N dangling bond (backed by two Si) near the interface of Si₃N₄ on the polar faces of Al₀.₂₅Ga₀.₇₅N, 1.8 Å into the amorphous Si3N4 from interface 2, the N face, (000-1), of Al0.25Ga0.75N against Si3N4, total charge 0, reaction: among the atoms of N• + H2, a step that breaks N-H and N-H and forms N-Si, N-H and Si-H by HSE06 (remark: one path at one site in one model; a more direct path may be much lower; the dangling bond's spin starts on another atom; more than one step, with one saddle converged; not checked against measurements) -> energy at the top of the minimum-energy path relative to the unreacted neutral dangling bond and isolated H₂ 0.02 eV
N dangling bond bonded to three Ga, close to the interface of Si₃N₄ on polar GaN faces, 0.9 Å into the GaN from interface 2, the N face, (000-1), of GaN against Si3N4, total charge 0, reaction: N• + H2 → N-H + H by LC-ωPBE (remark: one path at one site in one model; the released atom ends up bonded, not free; an end point may not be fully relaxed; more than one step, with one saddle converged; not checked against measurements) -> energy at the top of the minimum-energy path relative to the unreacted neutral dangling bond and isolated H₂ 0.51 eV